Calculated properties

migration of H interstitials along the (10-11) twin boundary in TaN with the WC structure by r²SCAN (remark: not checked against measurements) → E_segr vs the same defect in bulk TaN (<0 = bound) -1.18 eV